* Mo self-diffusion along the Σ9 (114)[1-10] symmetric tilt grain boundary in bcc Mo: GGA-PBEsol (remark: the same calculation in r2SCAN missed its lab check) E_m(V_Mo) along [1-10] 1.02 eV, E_m(V_Mo) along [22-1] 1.02 eV, Mo SIA migration energy along [1-10] 0.47 eV, Mo SIA migration energy along [22-1] 0.80 eV